DFT results

Calculations on L12 AgPd3 with EAM (force field) yield a mixing enthalpy (reference states: Ag and Pd, both in space group Fm-3m) of 55.25 meV atom⁻¹. With MACE-MPA-0 (machine-learned potential), we obtain for cubic Ag3Pd intermetallic (Pm-3m, no. 221) a mixing enthalpy (reference states: Ag and Pd, both in space group Fm-3m) of -60.02 meV atom⁻¹.